Simulation summary

When a 2D sheet of In₄Se₃S in C2/m (2 layers thick) is calculated with PBE+D3(BJ), the energy of cleavage is 0.31 J/m^2.

When wurtzite GaSb in P63mc is calculated with PBEsol, the atomic volume is 28.5 Å³ per atom.

When a (110)-oriented surface of Mg₃ZnO₄ in P4/mmm (6.4 Å thick layer) is calculated with HSE06, the computed min. direct gap is 4.420 eV.

When Zr₂SiGe in Pmn2₁ is calculated with optB88-vdW, the computed electronic band gap is 0.00 eV.

When marcasite-type iron diphosphide is calculated with PBE, the formation enthalpy is -0.56 eV atom⁻¹. Experimentally, it has a formation enthalpy of -52.8 kcal/mol (298 K).

When the (001) surface of rock-salt ScS in Fm-3m (12.9 Å film) is calculated with PBEsol, the density of states within about 0.2 eV of the Fermi energy is 0.511 states/eV per atom.

When zinc tin nitride (ZnSnN₂) in Pca2₁ is calculated with PBE, the formation enthalpy is 0.14 eV atom⁻¹.

We ran LDA on NbMoN₂ in P-6m2 and found that its density of states within about 0.2 eV of the Fermi energy is 0.465 states/eV per atom and its mean magnitude of the group velocity on the Fermi surface is 3.800 10⁵ m/s.

We ran PBEsol on InNbSi₂ in R3m and found that its atomic volume is 18.5 Å³ per atom.

When a neutral S vacancy in a sheet of TiS2 (48-atom cell) is calculated with HSE06 (remark: doubtful), the conduction band minimum below the vacuum level is 5.37 eV.

We ran LDA on Mg₃Zn₂O₅ in C2/m and found that its computed electronic band gap is 2.87 eV.

We ran SevenNet-l3i5 (machine-learned potential) on a neutral C vacancy (site 1 of 5) in SnSi₄C₅ in Cm (30-atom supercell, referenced to the pure elements) and found that its formation energy E_f is 3.04 eV.